Simulation summary

Formula  Symmetry  Method  Compression modulus [GPa]
SbAsSSe$_2$  C2/m  rev-vdW-DF2  38
Cd$_4$ZnSeTe$_4$  I$\bar{4}$m2  Stillinger-Weber (force field)  47